First-principles data

## Zn₈MgCuS₉I in Pmc2₁, #26, (010) face
r²SCAN+rVV10 results
ionization energy: 4.39 eV